Simulation summary

Within rev-vdW-DF2, N absorbed interstitially below the stepped Rh(211) surface (4 N* per cell, areal density 5.6 nm⁻², weakest-binding one moved to its minimum-energy site 2.15–4.3 Å under the surface, other N* staying adsorbed) is found to have a height of the nitrogen atom over the uppermost atoms of the pristine surface of -3.72 Å, a minimum N–Rh interatomic distance of 1.99 Å, a nearest-neighbor N–N distance between this atom and the rest of the layer of 4.64 Å and a Bader charge on N of -0.83 e.

A surface Zn atom (bonded to F and 2 O, and to Cl of the adsorbate; 1.0 Å below the adsorbate-free surface's top heavy atom) beside reacted SiCl4 (split into Cl3Si (on O) and Cl (on Zn)) on fluorinated wurtzite ZnO(10-10) slab, 11.9 F per nm² (adsorption density 0.75 nm⁻²) was studied in r2SCAN ΔSCF on r2SCAN+rVV10 geometries (remark: its lab check passed, but had no case like this; the surface is metastable, as it has a lower form; its calibration, in a metal, may not carry over; other products may be lower), where its BE(Zn 2p3/2) relative to E_vac of the surface prior to adsorption (single-line experimental calibration) equals 1028.61 eV.

Interstitial Si in diamond cubic Si (Fd-3m) (net spin 1 μB at charge +1 and 0 μB at charge 0, in a metastable form at charge 0) was studied in DFT-HSE06 (remark: one charge is never the lowest (negative U); one vibration describes it poorly; such values missed their lab check), where its Huang–Rhys factor S for relaxation in charge state +1 from the geometry of charge state 0 equals 23, its effective vibrational quantum ħΩ at charge +1 along the generalized coordinate Q between charge states +1 and 0 equals 19 meV, its Huang–Rhys factor S for relaxation in charge state 0 from the geometry of charge state +1 equals 17, its effective vibrational quantum ħΩ at charge 0 along the generalized coordinate Q between charge states +1 and 0 equals 12 meV, its luminescence band width at 0 K for capture of an electron by the defect with charge +1 equals 0.10 eV and its PL FWHM (0 K, hole capture, initial charge 0) equals 0.19 eV.

A C atom (in C5H7O2; bonded to 3 H and C; one of 2 alike) of reacted acetylacetone (enol) (split into C5H7O2 (on C and Si) and H (on C)) on bare (11-20) face of 4H-SiC (adsorption density 0.93 nm⁻²) was studied in HSE06 ΔSCF on r2SCAN+rVV10 geometries (remark: not checked against measurements; other products may be lower), where its C 1s BE shift relative to the free Hacac molecule (C bonded to 3 H and C), 2-atom average equals -1.15 eV.

gallium(III) antimonide (F-43m) (tensile loading in the [210] direction, uniaxial stress state) was studied in DFT-r2SCAN, where its ΔV/V0 at 1% tensile strain equals 0.5 %, its ΔV/V0 at 2.5% tensile strain equals 1.3 %, its ΔV/V0 at 5% tensile strain equals 2.5 %, its ΔV/V0 at 7.5% tensile strain equals 3.8 %, its ΔV/V0 at 10% tensile strain equals 5.1 % and its ΔV/V0 at 12.5% tensile strain equals 6.1 %.

Within DFT-HSE06, a vacant Si site near the interface between a pseudomorphic Si0.5Ge0.5 layer and its Si(001) substrate (4.8 Å into Si from interface 1, 4-fold Si-coordinated site) (remark: one site in one model; a nearby site is lower; a lower state of another sort isn't counted; this method missed its lab check) is found to have a U_eff = E(q+1) + E(q−1) − 2E(q) at q = +1 of 0.05 eV.

a Pca2_1 HfO2 (111) slab in vacuum (6 cation layers) (polar axis c, with 1 × (OH⁻ added on the positive face and H⁺ added on the negative face), doped with 2 N for O and 1 O vacancy per 45 Å² cell, dopants in the outermost cation layer at the polarization's negative face) was studied in r2SCAN on r2SCAN+rVV10 geometries (remark: the same calculation in r2SCAN+rVV10 missed its lab check; includes a lasting rearrangement of the host; the doped film is only metastable with the dopants in the middle), where its E_seg relative to the film center (negative favors segregation) equals -0.844 eV per N.

a shorted capacitor of polar (Pca21) Hf0.5Zr0.5O2 (001) between Si-ended CoSi2(001) electrodes (8 cation planes thick, ordered alloy, fluorite-type CoSi2 strained to fit the film, abrupt single-domain model, polarization counted from cubic fluorite, with 1/2 N added for each outermost cation at its top interface, polarized away from the top interface) was studied in PBEsol with a finer k-mesh on r2SCAN+rVV10 geometries (remark: not checked against measurements; the electrode is strained by up to 5.1%; includes any change in the interface's reconstruction), where its uncorrected E_form relative to the stoichiometric interface, with the nitrogen chemical potential set by N2 at 0 K equals -1.64 eV per N added.